Compound	Case	Theory	Remark	Result
amorphous InZnO_x (In/Zn = 5/1)	In atom (bonded to 5 O; 1.98 Å from the defect) at an O vacancy holding one H (charge +1; as H on metal; the missing O was bonded to 3 In; nearest metals In at 1.9 Å, In at 2.0 Å, In at 2.1 Å, Zn at 3.5 Å and In at 3.5 Å)	r2SCAN meta-GGA	such values missed their lab check, which had only other elements; a learned potential made the glass; the sign means little, as η is near 1	¹¹⁵In quadrupole coupling C_Q (eQV_zz/h) -321 MHz; quadrupolar asymmetry parameter η$_Q$ 0.97
amorphous InZnO_x (In/Zn = 2/1)	In atom (bonded to 6 O; to 5 O without the defect; 3.24 Å from the defect) at interstitial H (charge -1; as a hydroxyl; nearest metals Zn at 2.4 Å, In at 2.6 Å, In at 2.7 Å, Zn at 2.8 Å and In at 2.9 Å)	r2SCAN meta-GGA	such values missed their lab check, which had only other elements; a learned potential made the glass; it may ionize in a larger cell; metals trap two of the electrons, and in HSE06 such forms are almost never as stable as charge +1; includes a lasting rearrangement of the glass	¹¹⁵In quadrupole coupling C_Q (eQV_zz/h) 285 MHz; quadrupolar asymmetry parameter η$_Q$ 0.46
a-InGaZnO (In:Ga:Zn = 3:2:1)	In atom (neighbours O at 2.11, 2.20, 2.21, 2.25 and 2.40 Å; H at 1.85 Å; nearest metal Ga at 3.16 Å; 1.85 Å from the defect) at interstitial H (charge -1; as H on metal; nearest metals In at 1.8 Å, In at 1.9 Å, In at 2.7 Å, In at 3.0 Å and Zn at 3.2 Å)	LAK on r2SCAN geometries	such values missed their lab check, which had only other elements; a learned potential made the glass; usually not the lowest form at this charge	¹¹⁵In quadrupole coupling C_Q (eQV_zz/h) -248 MHz; quadrupolar asymmetry parameter η$_Q$ 0.67
amorphous In-Ga oxide (In:Ga = 2:1)	In atom (bonded to 5 O; 3.62 Å from the defect) at an O vacancy holding two H (charge 0; as two H on metals; the missing O was bonded to 2 In and 1 Ga; nearest metals Ga at 1.9 Å, In at 2.0 Å, In at 2.1 Å, In at 3.4 Å and In at 3.8 Å)	HSE06 on r2SCAN geometries	such values missed their lab check, which had only other elements; a learned potential made the glass; the structure isn't a minimum in HSE06; includes a lasting rearrangement of the glass	¹¹⁵In quadrupole coupling C_Q (eQV_zz/h) 294 MHz